First-principles data

[RPBE//rev-vdW-DF2] surface reaction CH3NC(CH2)O(ads) + O(ads) → CH3NC(CH)O(ads) + OH(ads) on Ru(10-11) (remark: not checked against measurements): reaction energy with each species adsorbed separately = 0.34 eV
[r2SCAN+rVV10//rev-vdW-DF2] surface reaction CH3CN(ads) + O(ads) → CH2CN(ads) + OH(ads) on Mo(110) (remark: not checked against measurements): reaction energy with each species adsorbed separately = 1.35 eV
[r2SCAN+rVV10//rev-vdW-DF2] direct dissociation of CN* to adsorbed C and adsorbed N over W(110) (remark: not checked against measurements): reaction energy with each species adsorbed separately = -0.75 eV
[rev-vdW-DF2//r2SCAN+rVV10] otherwise clean Si(111)-2×2 with adatoms, reaction H* + H* → H2(g) (recombinative desorption) at an adatom and the nearest rest atom (Ge-H and Ge-H), slab model with a 1.54 nm² lateral cell (remark: not checked against measurements): reaction energy with products at infinite separation = 0.51 eV, ΔE_r to the adsorbed product state, prior to desorption = 1.03 eV
[optB88-vdW//rev-vdW-DF2] elementary step *SiH3N(C(CH3)(NCH(CH3)2))(CH(CH3)2) → *iPr-amd + *SiH3 on δ-Ni2Si(100) (Ni-terminated, axes b < a < c), iPr-amd: N,N'-diisopropylacetamidinate (remark: not checked against measurements): reaction energy with each species adsorbed separately = -0.51 eV
[r2SCAN+rVV10//rev-vdW-DF2] scission of C2H4* into CH2CH* and H* on Si-terminated MnP-type RhSi(011) (cell axes ordered b < a < c) (remark: not checked against measurements): reaction energy with each species adsorbed separately = 0.35 eV
[r2SCAN+rVV10//rev-vdW-DF2] splitting of chemisorbed TaH2 into adsorbed TaH and a hydrogen adatom on Si-terminated TaSi2(10-12) (remark: this method puts whole depositions too far uphill; the surface itself rearranges): reaction energy with each species adsorbed separately = 0.18 eV
[optB88-vdW//r2SCAN+rVV10] amorphous SiO2 surface bearing 4.1 OH groups per nm², reaction [CH3O3S]* + MoCl5 → Cl* + [CH3O3S]MoCl4 at a full inhibitor layer of methanesulfonic acid (bound by MeSO3H + OH* → CH3SO3* + H2O; 3.4 per nm²), less one molecule per cell,, 1.45 nm² of surface per supercell (remark: not checked against measurements; one patch of a glass that a learned potential made; the slab has a lower form): ΔE_rxn (separated reactants → adsorbed products) = -0.38 eV, ΔE_r for non-interacting reactants going to non-interacting products = 0.39 eV
[rev-vdW-DF2] Si2H6* → SiH3SiH2* + H* on Rh(111) already carrying 6.0 × 10¹⁴ Cl adatoms/cm², slab area 1.01 × 10⁻¹⁴ cm² per cell (remark: not checked against measurements; it may split as it lands; a bond is so stretched that an adsorbate may be little more than its pieces; an adsorbed state may be short-lived): reaction energy with each species adsorbed separately = -3.01 eV
[r2SCAN on r2SCAN+rVV10 geometries] amorphous phase of SnO2, reaction Sn-O + HF → Sn-F + H-O of one molecule with one Sn-O bond, lowest value found among bonds of this type (remark: the same calculation in r2SCAN+rVV10 missed its lab check on reaction energies; a learned potential made the glass; the search is unsure in glasses with a metal; the attacked bond doesn't fully break): energy of reaction from the separated gas molecule and glass, negative when energetically favored = -1.65 eV
[rev-vdW-DF2] the reaction CH3CHNCH3* → CH3CNCH3* + H* on Al/Ir-terminated IrAl(110) (remark: not checked against measurements): reaction energy with each species adsorbed separately = -0.56 eV
[r2SCAN+rVV10] Si(001)-(2×1)-H surface, one P atom located just below the surface reaction site, reaction Si3H8(g) + H* → SiH3* + Si2H6(g) (exchange with a surface group; the molecule's Si atom gives one of its own H atoms to the leaving group, and takes the surface's) at a surface Si atom, slab model with a 2.36 nm² lateral cell (remark: not checked against measurements; other bonds change too): energy change on going from the separated reactants to the separated products = -0.21 eV, reaction energy from separated reactants to adsorbed products, before desorption = -0.51 eV, E_des of the gaseous product = 0.30 eV
[rev-vdW-DF2//r2SCAN+rVV10] bare TiN(100) slab, reaction WF6 → WF5* + F* at a full inhibitor layer of acetic acid (bound by AcOH → C2H3O2* + ½ H2; 5.6 per nm²), 1.78 nm² of surface per supercell (remark: not checked against measurements; other bonds change too; the inhibitors move aside, over an unknown barrier): ΔE_rxn (separated reactants → adsorbed products) = -0.44 eV
[rev-vdW-DF2//r2SCAN+rVV10] clean Si(001)-2×1 with rebonded SB steps, reaction SiHCl(g) → SiHCl* (addition to dangling bonds; the Si atom bridges the two sites) at the two atoms of the upper terrace's last dimer (bare Si and bare Si), 4.73 nm² cell (remark: not checked against measurements; the steps were kept buckled, though a level form with spins is lower in some methods): reaction energy relative to the separated reactants = -2.79 eV
[rev-vdW-DF2//r2SCAN+rVV10] amorphous TiO2 surface bearing 4.1 OH groups per nm², reaction [C6H5N]H* + Ru(EtCp)2 → [C6H5N]Ru(EtCp)* + EtCpH (Ru(EtCp)2 = bis(ethylcyclopentadienyl)ruthenium) at a full inhibitor layer of aniline (bound by aniline + OH* → C6H6N* + H2O; 2.7 per nm²), less one molecule per cell,, 1.46 nm² of surface per supercell (remark: not checked against measurements; one patch of a glass that a learned potential made; the separated products may be too high): ΔE_r for non-interacting reactants going to non-interacting products = 0.94 eV
[PBE0-D3(BJ) on r2SCAN+rVV10 geometries] amorphous Si40O40N18C10H14 cell representing SiOCN with 11 at.% H, reaction Si-O + H2O → Si-OH + H-O of one molecule with one Si-O bond, one typical site, d(Si–O) = 1.66 Å, ∠Si–O–Si = 120°, attacked Si coordination 2 O + 1 N + 1 C, leaving O coordination 2 Si (remark: the same calculation in r2SCAN+rVV10 missed its lab check on reaction energies; the glass is a bond-switching model; the attacked bond doesn't fully break): energy of reaction from the separated gas molecule and glass, negative when energetically favored = 1.06 eV